At the r²SCAN level, an In atom (bonded to 6 O; 2.90 Å from the defect) at two interstitial H from a split H2 (charge 0; as one H on metal and a hydroxyl; the metals nearest to either H are In at 1.7 Å, In at 2.7 Å, In at 2.8 Å, In at 2.9 Å and In at 3.2 Å) in amorphous In2O3 (remark: not checked against measurements; a learned potential made the glass; includes a lasting rearrangement of the glass; with the core hole its sign may differ) shows an initial-state In 1s core-level binding energy shift relative to the In average in the defect-free film of 0.07 eV and an initial-state In 1s core-level binding energy shift relative to the same atom in the defect-free structure of -0.06 eV.

At the HISS level, an oxygen vacancy complexed with scandium replacing hafnium in ordered Hf<sub>0.5</sub>Zr<sub>0.5</sub>O<sub>2</sub> in Pc (on the O sublattice with 2 Hf and 1 Zr neighbours, average bond length 2.11 Å, total magnetization 1 μB for q = -2 and 0 μB for q = -3, in a metastable structure at q = -2) (remark: the pair isn't bound at some charges) shows a ΔQ (-2/-3) of 4.93 amu^½ Å and a maximum atomic displacement between charge states -2 and -3 of 0.49 Å.

According to HISS + transition-state theory with a kT/h prefactor, a Si dangling bond (backed by three Si, a centre of the Pb family) near the interface of Si(001)/SiO<sub>2</sub> interface, model 3 (0.9 Å into the Si from interface 1, total charge 0, reaction: Si-H + H2O → Si-OH + H2) (remark: one path at one site in one model; not checked against measurements) has a log10(k<sub>reverse</sub> [s⁻¹]) at 125 °C, incl. ZPE of -11.4 and a log10(k<sub>reverse</sub> [s⁻¹]) at 400 °C, incl. ZPE of -1.2.

At the r²SCAN level, V_O near the Al<sub>2</sub>SiO<sub>5</sub>/GaN(0001) interface (1.1 Å into the amorphous Al2SiO5 from interface 2, the N face, (000-1), of GaN against Al2SiO5, total charge 0, reaction: among the atoms of the O vacancy + H2, a step that breaks Al-Si and H-H and forms Al-H, Al-H, Al-H, O-Si and Si-H) (remark: one path at one site in one model; not checked against measurements) shows a relative energy of the initial state (zero: separated neutral site and H<sub>2</sub> gas molecule) of 0.16 eV and an E<sub>FS</sub> − E(site⁰) − E(H<sub>2</sub>, gas) of -0.04 eV.

According to r2SCAN+rVV10, polar o-HfO<sub>2</sub> with 3.12% of the cations replaced by Be and 1.56% of the O sites left vacant as compensation ((111) film under -2% biaxial strain, one quasirandom Hf<sub>31</sub>BeO<sub>63</sub> supercell, lowest of the unconstrained polarization-reversal paths found, 32 f.u. reversed) (remark: not checked against measurements) has a switching barrier E<sub>b</sub> of 36.1 meV per formula unit.

According to optB88-vdW//rev-vdW-DF2, cyclo[CCH2CH2CHCHCHCH2CH] adsorbed on Ir(100) (remark: the same calculation in rev-vdW-DF2 missed its lab check) has a formation energy w.r.t. CH<sub>4</sub>(g) + H<sub>2</sub>(g) of 5.87 eV.

At the transition-state theory on r2SCAN+rVV10 level, the reaction Ge-O-H* + InMe3 → Ge-O-InMe2* + CH4 (next cycle's ligand exchange; following O-H* + GeCl4 → O-GeCl3* + HCl and then O-GeCl3* + H2O → O-GeCl2(OH)* + HCl and then O-GeCl2(OH)* + H2O → O-GeCl(OH)2* + HCl and then O-GeCl(OH)2* + H2O → O-Ge(OH)3* + HCl; the grafted Ge is bonded to one O of the surface) on α-cristobalite SiO2(101) with 4.9 single silanols per nm² (1.63 nm² cell) (remark: this method missed its lab check on barriers) shows a lg(k/s⁻¹) for passage over the barrier from the adsorbed state at 300 °C of 7.8 and a lg(k/s⁻¹) for passage over the barrier from the adsorbed state at 400 °C of 8.5.

According to RPBE//rev-vdW-DF2, the reaction Zr(cyclo[C(CH3)CHCCHCH])(CH3O)(MeCp)(CH3)* → Zr(CH3O)(MeCp)(CH3)* + cyclo[C(CH3)CHCCHCH]* on Al-terminated D023-ZrAl3(110) has a barrier height from the adsorbed reactant to the transition state of 0.73 eV.

According to r2SCAN ΔSCF on HSE06 geometries, a Hf atom (bonded to 7 O at 2.02 to 2.50 Å and 1 Cl at 2.52 Å; bonded to the added Cl; 0.7 Å into the orthorhombic Hf0.5Zr0.5O2 from the interface) at an O vacancy with added Cl (charge +1; 0.6 Å into the orthorhombic Hf0.5Zr0.5O2 from the interface) in a stack of orthorhombic-phase (100) Hf<sub>0.5</sub>Zr<sub>0.5</sub>O<sub>2</sub> on top of a-SiO<sub>2</sub> (remark: atoms' shifts narrowly missed their lab check; one small model of the interface; the alloy is an ordered stand-in; the frozen core made Hf's shifts 21% too large in test molecules) has a Hf 4f binding energy shift with respect to the same atom without the defect of 0.61 eV.

At the r2SCAN ΔSCF on HSE06 geometries level, a Ga atom (bonded to 3 N at 1.87 to 1.88 Å and 1 H at 1.93 Å; bonded to the added H; 3.3 Å into the GaN from the interface at the N face (000-1) of GaN) at interstitial H (charge +1; 5.2 Å into the GaN from the interface at the N face (000-1) of GaN) in a stack of slab of GaN with Si<sub>3</sub>N<sub>4</sub>-covered polar faces (remark: atoms' shifts narrowly missed their lab check; one small model of the interface) shows a Ga 2p binding energy shift referenced to the average in the interior of defect-free GaN of 1.37 eV.

According to DD-RSH-CAM, manganese replacing magnesium in tetragonal magnesium fluoride (remark: less sure for a partly filled d or f shell; the host's gap may be too wide; this method missed its lab check) has a (+/0) CTL above the VBM of 6.10 eV, a (+/0) CTL below the CBM of 8.12 eV, a (0/−) CTL above the VBM of 13.97 eV and a (0/−) CTL below the CBM of 0.24 eV.

According to HSE06 on r2SCAN geometries, a Ga atom (bonded to 4 O; 2.34 Å from the defect) at interstitial H (charge +1; as a hydroxyl; nearest metals Ga at 2.3 Å, Zn at 2.6 Å, Zn at 2.6 Å, Ga at 3.1 Å and Zn at 3.1 Å) in amorphous Ga-Zn oxide (Ga:Zn = 2:1) (remark: such values missed their lab check; a learned potential made the glass) has a ⁷¹Ga quadrupolar coupling constant C_Q of -16.9 MHz.

According to r2SCAN+rVV10, a shorted capacitor of polar (Pca21) Hf0.5Zr0.5O2 (001) between Mo(110) electrodes (8 cation planes thick, ordered alloy, bcc Mo strained to fit the film, abrupt single-domain model, polarization counted from cubic fluorite, polarized from bottom to top, with one added H atom in the bottom electrode, one per 79 Å², neutral cell, planes counted from the interface that the polarization points away from) (remark: not checked against measurements) has a mean QTAIM charge of the cations in cation plane 1 of 2.45 e, a mean QTAIM charge of the cations in cation plane 2 of 2.67 e, a mean QTAIM charge of the cations in cation plane 3 of 2.67 e, a mean QTAIM charge of the cations in cation plane 4 of 2.67 e, a mean QTAIM charge of the cations in cation plane 5 of 2.67 e and a mean QTAIM charge of the cations in cation plane 6 of 2.67 e.

According to PBEsol + Boltzmann transport, delafossite platinum cobaltate (remark: the same calculation in r2SCAN missed its lab check; may not be converged) has an electron mean free path λ along a at 295 K, from the ρλ product and the phonon-limited resistivity of 53.8 nm, an EMFP at 295 K, ∥ c (ρλ product / phonon-limited resistivity) of 28.8 nm, a current-weighted electron mean free path along the a axis at 295 K of 56.6 nm and a current-weighted electron MFP along c at 295 K of 43.5 nm.

At the r2SCAN+rVV10 level, the reaction SiCl4(g) → SiCl3* + Cl* (dissociative adsorption) at neighbouring atoms of two dimers in one row (bare Si and bare Si) on otherwise H-saturated Si(001)(2×1) (surface cell area 2.36 nm²) shows a length of the newly formed Si-Si bond in the product of 2.34 Å and a new Cl-Si bond length in the product of 2.08 Å.

At the optB88-vdW//rev-vdW-DF2 level, *HCOOH → *HCOO + *H on Mo(321) predosed with chlorine to 7.2 atoms nm⁻² (1.11 nm² surface supercell) (remark: the same calculation in rev-vdW-DF2 missed its lab check on clean surfaces' barriers) shows a reverse activation barrier from the separately adsorbed products of 1.12 eV and a change in transition-state energy from the clean surface, with both energies relative to the gas of 0.37 eV.